DFT results

Crystal	Space group	Case	Method	Result
YCI	-	sheet, in-plane uniaxial ε = +4.5%, ⊥ shortest lattice translation, other dimensions kept constant	DFT-LDA	work function 4.77 eV
Si₂CO₆	C2, monoclinic	-	MACE-MPA-0+D3(BJ) (machine-learned potential)	formation energy -2.31 eV per atom
Fe3Co2Ni	P2/m	+2% biaxial strain in the (100) plane, other dimensions held	DFT-LDA	net magnetic moment 2.07 μB per atom
Au2AgCu	Fm-3m	-	EAM (force field)	lowest optical phonon at the zone centre (negative if imaginary) 91.59 cm⁻¹
Ga8PAs6Sb	Pmm2	+2% biaxial strain in the (001) plane	HSE06@PBE	calculated band gap 0.83 eV
Rb₄AgInH₈	Cmmm, orthorhombic	-	WC	formation energy -0.04 eV per atom
ordered W₀.₂₅Mo₀.₇₅O₃	Pm, monoclinic	(001) plane strained biaxially by +1.2%	rVV10	longest distance from W to its first shell of neighbours 2.167 Å; strain normal to the (001) plane -1.736 %
GaIn₅N₆	P3m1, trigonal	uniaxial strain ε = +1.2% along [0001]	GFN1-xTB (tight binding)	volume 16.6 Å³ per atom